Computed values

r2SCAN meta-GGA run on Be-Si co-doped wurtzite GaN with 4.17% Be and 4.17% Si on the cation sites, stress-free, one quasi-random Ga44Be2Si2N48 cell, single domain (remark: the same calculation in r2SCAN+rVV10 missed its lab check) finished: d33 = 2.3 pm/V, d31 = -1.2 pm/V, d15 = -2.5 pm/V, d33,f piezo coefficient of a clamped thin film (c-axis direction) = 1.70 pm/V
r2SCAN+rVV10 run on polar orthorhombic (Pca21) ZrO2 with La on 3.12% of the cation sites and H on 1.56% of the anion sites, stress-free, one quasi-random Zr31LaO63H cell, single domain, axis 1 the long one and 3 along the polarization as counted from fluorite (remark: not checked against measurements) finished: d33 = -2.8 pm/V, d31 = -2.7 pm/V, d32 = -3.0 pm/V, d15 = -3.1 pm/V, d24 = 7.9 pm/V, d33,f piezo coefficient of a clamped thin film (c-axis direction) = -4.59 pm/V
r2SCAN meta-GGA run on polar orthorhombic (Pca21) ZrO2 with Ga on 3.12% of the cation sites and V on 3.12% of the cation sites, stress-free, one quasi-random Zr30GaVO64 cell, single domain, axis 1 the long one and 3 along the polarization as counted from fluorite (remark: not checked against measurements) finished: d33 = -2.0 pm/V, d31 = -7.8 pm/V, d32 = -2.8 pm/V, d15 = -8.5 pm/V, d24 = 11.0 pm/V, d33,f piezo coefficient of a clamped thin film (c-axis direction) = -4.69 pm/V
DFT-LDA run on ZrO2:(Mg,Nb) in the polar Pca2₁ phase, on 6.25% and 12.5% of cation sites respectively, stress-free, one quasi-random Zr26Nb4Mg2O64 cell, single domain, axis 1 the long one and 3 along the polarization as counted from fluorite (remark: not checked against measurements) finished: d33 = -3.4 pm/V, d31 = -2.0 pm/V, d32 = -3.0 pm/V, d15 = -2.3 pm/V, d24 = 10.7 pm/V, d33,f piezo coefficient of a clamped thin film (c-axis direction) = -5.03 pm/V
r2SCAN+rVV10 run on polar o-Hf0.5Zr0.5O2 with 6.25% of the cations replaced by Ag and 4.69% of the O sites left vacant as compensation, stress-free, one quasi-random Hf15Zr15Ag2O61 cell, single domain, axis 1 the long one and 3 along the polarization as counted from fluorite (remark: not checked against measurements; functionals disagree widely) finished: d33 = -0.8 pm/V, d33,f piezo coefficient of a clamped thin film (c-axis direction) = -1.35 pm/V
r2SCAN+rVV10 run on polar orthorhombic (Pca21) HfO2 with La on 12.5% of the cation sites and F on 6.25% of the anion sites, stress-free, one quasi-random Hf28La4O60F4 cell, single domain, axis 1 the long one and 3 along the polarization as counted from fluorite (remark: not checked against measurements) finished: d33 = -1.4 pm/V, d31 = -3.3 pm/V, d32 = -1.3 pm/V, d15 = -2.1 pm/V, d24 = 7.0 pm/V, d33,f piezo coefficient of a clamped thin film (c-axis direction) = -3.01 pm/V
r2SCAN meta-GGA run on wurtzite Zn0.67Mg0.33O doped with Sc (8.33% of cation sites), charge-compensated by cation vacancies (4.17% of cation sites), stress-free, one quasi-random Zn26Mg16Sc4O48 cell, single domain (remark: the same calculation in r2SCAN+rVV10 missed its lab check; uncertain, as one strain is very soft; functionals disagree widely) finished: d33 = 43.8 pm/V